Computed values

r2SCAN gives neutral V_Ru (12-fold site) in Zr4Ru7Ge6 (#229) (34-atom cell, from the pure elements) a formation energy of 1.72 eV. MS-B86bl gives a neutral Hf vacancy in HfZrNi4 (F-43m) (24-atom cell, from the pure elements) (remark: doubtful: it includes the strain energy of another functional's geometry) a formation energy of 0.89 eV. PET-OMAD-S (machine-learned potential) gives a neutral Mg vacancy (12-fold site) in CaMg6Zn6 (P6/mmm) (39-atom cell, from the pure elements) a formation energy of 0.55 eV. r2SCAN+rVV10 predicts that neutral V_Hf (site 2 of 2) in Hf2TiC3 (#164) (48-atom cell, from the pure elements) (remark: doubtful: the cell's symmetry or starting geometry may have kept it from a lower structure) has a formation energy of 10.25 eV. r2SCAN+rVV10 predicts that a neutral N vacancy (site 3 of 4) in ScAlN2 (P2/m) (32-atom cell, from the pure elements) has a formation energy of 4.30 eV. rSCAN predicts that a neutral O interstitial in GeSi13C2 (Cm) (32-atom cell, from the pure elements) (remark: doubtful: it includes the strain energy of another functional's geometry) has a formation energy of -3.33 eV. MACE-MPA-0 (machine-learned potential) predicts that neutral H_i in TlMnVBr6 (#149) (27-atom cell, from the pure elements) has a formation energy of 0.78 eV. HSE06 predicts that neutral Si_Nb in Nb2RuSi2 (#12) (30-atom cell, from the pure elements) (remark: doubtful: it includes the strain energy of another functional's geometry) has a formation energy of 2.15 eV.